With HSE06, we obtain for AlAsB5P5 (Pm) (remark: doubtful: it includes the strain energy of another functional's geometry) a formation energy of -0.26 eV atom⁻¹.

Calculations on GaAlN2 (P4/nmm) (at 10 GPa) with HSE06 yield a calculated lowest direct band-gap energy E_dir of 4.001 eV.

With BLYP, we obtain for HfMoSn (I4/mmm) a calculated E_g of 0.00 eV.

Calculations on MgCd4O5 (I4/m) with r2SCAN yield a unit-cell parameter a of 7.315 angstrom, a unit-cell parameter c of 4.623 angstrom, a crystal density of 7.437 g/cc and a ⟨d_NN⟩ of 2.224 angstrom.

Calculations on rock-salt CHf with PBEsol yield a cell volume per atom of 12.2 Å3/atom.

With GAM, we obtain for As2Cd2KRb (C2/m) a cell volume per atom of 34.4 Å3/atom.

Calculations on GaInO8V2 (C2/m) with SevenNet-l3i5 (machine-learned potential) yield a cell volume per atom of 13.2 Å3/atom.

With HSE06, we obtain for Al2CoCu (Fm-3m) a lowest zone-centre optic mode frequency (negative when imaginary) of 154.7 1/cm.

With LDA+SOC, we obtain for Ba2CuGe2Zn (P-6m2) (remark: doubtful: it includes the strain energy of another functional's geometry) a formation energy of -0.44 eV atom⁻¹.

With PBEsol, we obtain for L12 Pd3Ti (-1.5% (111) biaxial strain) a lowest zone-centre optic mode frequency (negative when imaginary) of 143.1 1/cm.

Calculations on MoPt2Zr3 (P4/mmm) with HSE06 (remark: doubtful: it includes the strain energy of another functional's geometry) yield a formation energy of -0.77 eV atom⁻¹.

Calculations on HfPd6In (P4/mmm) with HSE06 yield a formation energy of -0.88 eV atom⁻¹.

Calculations on CoSb2 (I4/mcm) with AM05 yield a cell volume per atom of 18.6 Å3/atom.

With PET-OMAD-S (machine-learned potential), we obtain for H5IrSr2 (I4mm) a lowest zone-centre optic mode frequency (negative when imaginary) of 119.9 1/cm.

With MACE-MPA-0 (machine-learned potential), we obtain for Nd3SrN (Pm-3m) a cell volume per atom of 28.9 Å3/atom.

Calculations on B7N5P2 (I-4m2) with revTPSS yield a calculated lowest direct band-gap energy E_dir of 0.968 eV.